1. ZnSe (F-43m), 1/2[1-10](111) slip, in the shuffle set, under 2% tensile biaxial strain in the plane: HSE06 on r2SCAN geometries (remark: not checked against measurements) unstable SFE with both in-plane and out-of-plane relaxation 774 mJ/m²
2. BN (F-43m), slip by 1/2[1-10] on (111), in the shuffle set, with 2×10²⁰ free electrons per cm³: HSE06 on r2SCAN geometries (remark: not checked against measurements) unstable SFE with both in-plane and out-of-plane relaxation 7139 mJ/m²
3. InP (F-43m), 1/2[1-10](111) slip, in the glide set: HSE06 on r2SCAN geometries (remark: not checked against measurements; the cell has little or no gap) unstable SFE with both in-plane and out-of-plane relaxation 1111 mJ/m²
4. SiC (F-43m), 1/2[1-10](111) slip, in the shuffle set, with 2×10²⁰ free electrons per cm³: LDA on r2SCAN geometries (remark: not checked against measurements) unstable stacking fault energy γ_usf with relaxation only normal to the slip plane 3837 mJ/m²
5. InN (P6_3mc), 1/3[-12-10](10-10) slip, between atomic planes 2.05 Å apart, with 10×10²⁰ free electrons per cm³: PBEsol on r2SCAN geometries (remark: not checked against measurements) unstable stacking fault energy γ_usf with relaxation only normal to the slip plane 1389 mJ/m²
6. AlN (P6_3mc), 1/3[2-1-10](0001) slip, in the shuffle set: LDA on r2SCAN geometries (remark: not checked against measurements) unstable stacking fault energy γ_usf with relaxation only normal to the slip plane 2684 mJ/m²
7. CuZn (Pm-3m), slip by [001] on (110): LDA on r2SCAN geometries (remark: not checked against measurements) unstable SFE with both in-plane and out-of-plane relaxation 440 mJ/m²
8. IrAl (Pm-3m), 1/2[11-1](112) slip: RPBE on r2SCAN geometries (remark: not checked against measurements; the energy rises all the way to the end) unstable stacking fault energy γ_usf with relaxation only normal to the slip plane 1446 mJ/m²